{"compound": "C15 Au2Pb", "lab value": "formation enthalpy -1.2 kJ/mol (MgCu2 type (C15), 298 K)", "method": "r2SCAN meta-GGA", "formation energy [eV/atom]": -0.06}
{"compound": "C2H2BClF3N", "space_group": "P-1", "method": "r2SCAN+rVV10", "formation energy [eV/atom]": -1.25}
{"compound": "Mn2(CO3)3", "space_group": "P1", "method": "r2SCAN+U", "formation energy [eV/atom]": -1.61}
{"compound": "URhGe", "space_group": "Pnma", "method": "r2SCAN meta-GGA", "formation energy [eV/atom]": -0.74}
{"compound": "K2NiBr5", "space_group": "P4/mmm", "method": "r2SCAN+U+rVV10", "formation energy [eV/atom]": -1.15}
{"compound": "NaTlSnF6", "space_group": "P312", "method": "r2SCAN meta-GGA", "formation energy [eV/atom]": -2.68}
{"compound": "Sc11Ni4Cu9", "space_group": "Cmmm", "method": "r2SCAN meta-GGA", "formation energy [eV/atom]": -0.29}
{"compound": "La4GeAsN", "space_group": "Cmcm", "method": "r2SCAN+rVV10", "formation energy [eV/atom]": -1.21}
{"compound": "La5Ga2P", "space_group": "Pnma", "method": "r2SCAN meta-GGA", "formation energy [eV/atom]": -0.78}
{"compound": "ScZr2InC", "space_group": "P4/mmm", "method": "r2SCAN meta-GGA", "formation energy [eV/atom]": -0.70}
{"compound": "AcScMgGe2", "space_group": "I-4m2", "method": "r2SCAN meta-GGA", "formation energy [eV/atom]": -0.77}
{"compound": "Zr2NiAu3Al2", "space_group": "P3m1", "method": "r2SCAN meta-GGA", "formation energy [eV/atom]": -0.61}
{"compound": "NaPTeO5", "space_group": "P-1", "method": "r2SCAN meta-GGA", "formation energy [eV/atom]": -1.94}
{"compound": "TbPtGa", "space_group": "Pnma", "method": "r2SCAN meta-GGA", "formation energy [eV/atom]": -1.22}
{"compound": "C19H14ClCuN3O", "space_group": "P-1", "method": "r2SCAN+rVV10", "formation energy [eV/atom]": -0.03}
{"compound": "scheelite-type AgIO4", "method": "r2SCAN meta-GGA", "formation energy [eV/atom]": -0.12}
{"compound": "HfPtAl5", "space_group": "P4/mmm", "method": "r2SCAN meta-GGA", "formation energy [eV/atom]": -0.60}
{"compound": "Na2CeCl5", "space_group": "Cmcm", "method": "r2SCAN+U", "formation energy [eV/atom]": -2.34}
{"compound": "CeCu4Al", "space_group": "Cmmm", "method": "r2SCAN meta-GGA", "formation energy [eV/atom]": -0.27}
{"compound": "B-type Dy2O3", "lab value": "Dy2O3 (α cubic, Ia-3): formation enthalpy -1866 kJ/mol", "method": "r2SCAN meta-GGA", "formation energy [eV/atom]": -3.88}
{"compound": "Ba2CuTaS5", "space_group": "Cmc21", "method": "r2SCAN meta-GGA", "formation energy [eV/atom]": -1.55}
{"compound": "Sr3Ga2S6", "space_group": "C2/c", "method": "r2SCAN meta-GGA", "formation energy [eV/atom]": -1.72}
{"compound": "KTlIn2Cl8", "space_group": "I-4", "method": "r2SCAN+rVV10", "formation energy [eV/atom]": -1.56}
{"compound": "Sc4Zr2In3N3", "space_group": "C2/c", "method": "r2SCAN meta-GGA", "formation energy [eV/atom]": -1.31}